Computed values

Within GGA-PBEsol, Be2 Hg3 S5 [R3m] (uniaxially strained by -3% along [0001]) is found to have a m_e* of 0.08 m₀.
Ba2 La1 O6 Ta1 [R-3] (+1.5% [1-100] uniaxial strain, lateral dimensions fixed) was studied in BEEF-vdW (remark: doubtful), where its m_e* equals 0.94 m₀.
Pb4 Se1 Sn1 Te4 [I4/mmm] was studied in DFT-LDA, where its m_e* equals 0.17 m₀.
Sb4Ta2O11 [P-1] was studied in AK13 (remark: doubtful), where its m_e* equals 1.47 m₀.
Within MS2, ordered WS0.75Se1.25 [Pm] (biaxial ε_∥ = -0.8%, (001) plane) (remark: doubtful) is found to have a m_e* of 0.49 m₀.
Cl1 Cs1 F6 [R-3m] was studied in GGA-PBEsol (remark: doubtful), where its m_e* equals 2.37 m₀.
Within GGA-PBEsol, Hf1 Mg2 N4 Zr1 [P2/m] (remark: doubtful) is found to have a m_e* of 0.33 m₀.
Within HSE06 hybrid DFT, beta-Ge3N4 [P63/m] (+3% biaxial strain in the (11-20) plane, other dimensions held) is found to have a m_e* of 0.24 m₀.
Within AM05, Li2AgF3 [P-3m1] (at 3 GPa) is found to have a m_e* of 1.06 m₀.
Mn1 Se4 Si1 Tl2 [I-42m] was studied in r2SCAN+rVV10, where its m_e* equals 0.32 m₀.
Within GGA-PBEsol, an isolated sheet of Ga2 In1 Se2 Te1 (uniaxially strained in-plane by +2%, normal to a shortest lattice vector) is found to have a m_e* of 0.15 m₀.
Cl4 Cs2 Mn1 [I4/mmm] was studied in HISS (remark: not the ground state), where its m_e* equals 0.41 m₀.
Within GGA-PBEsol, Cs1 P1 Zn1 [P-6m2] (uniaxially strained by -1.6% along [1-100]) (remark: doubtful) is found to have a m_e* of 0.19 m₀.
H2 I1 Li1 [P2_1/m] was studied in rev-vdW-DF2, where its m_e* equals 0.62 m₀.
YGeTaO6 [P312] (-1% biaxial strain in the (0001) plane) was studied in r2SCAN meta-GGA, where its m_e* equals 0.71 m₀.
Within r2SCAN+D3(BJ), β-oxygen (O) (remark: doubtful) is found to have a m_e* of 3.44 m₀.
PbHg2S2Se [C2] was studied in AK13, where its m_e* equals 0.56 m₀.
In2 O3 [Cmc2_1] (biaxial ε_∥ = +1.5%, (001) plane) was studied in r2SCAN+rVV10, where its m_e* equals 0.28 m₀. Measurements on unstrained In2 O3 (Ia-3) find an electron mass of 0.3 m_e (crystalline).
Within GGA-PBEsol, Mg3Cd2BeSe6 [P3m1] is found to have a m_e* of 0.15 m₀.
Pt1 S1 [P4_2/mmc] (+1.5% equibiaxial strain in (001), other strain components zero) was studied in rSCAN, where its m_e* equals 1.01 m₀.
Within GGA-PBEsol, Br1 Cl3 Cs2 I2 Sn1 [Amm2] is found to have a m_e* of 0.36 m₀.
Within optB88-vdW, Be1 F4 K2 [I-42m] is found to have a m_e* of 0.64 m₀.
ordered Mg0.2Zn0.8O [Immm] (+2% equibiaxial strain in (001), other strain components zero) was studied in GGA-PBEsol, where its m_e* equals 0.19 m₀.
pyrite-type SiN2 was studied in r2SCAN+rVV10, where its m_e* equals 0.63 m₀.
S1 Zn1 [Cmcm] was studied in HSE06 hybrid DFT, where its m_e* equals 0.49 m₀. As measured, S1 Zn1 (phase not stated) has an electron mass of 0.28 m_e (300 K).
Within SCAN+rVV10, C3H12InN [R3m] (pressure: 3 GPa) is found to have a m_e* of 2.06 m₀.
Mg1 S3 Te3 Zn5 [P3m1] (uniaxially strained by -0.75% along [11-20]) was studied in GGA-PBEsol, where its m_e* equals 0.13 m₀.
Sr2CdO3 [I4/mmm] was studied in HSE06 hybrid DFT, where its m_e* equals 0.34 m₀.
K2ScInO4 [P-6m2] (+2% biaxial strain in the (0001) plane, other dimensions held) was studied in HSE06 hybrid DFT (remark: doubtful: the k-points may have missed a band edge, or a crossing of bands), where its m_e* equals 0.50 m₀.
C2H6Cl5SeTa [Cmc21] (at 0.5 GPa) was studied in rVV10 (remark: doubtful), where its m_e* equals 3.95 m₀.
Within WC, Ca1 O1 [Pm-3m] (pressure: 2 GPa) is found to have a m_e* of 0.58 m₀. Measurements on Ca1 O1 (phase not stated) at ambient pressure find an electron mass of 0.5 m_e (700 K, Hall mobility).
Ba2 Cl1 N1 [R-3m] was studied in DFT-LDA, where its m_e* equals 0.57 m₀.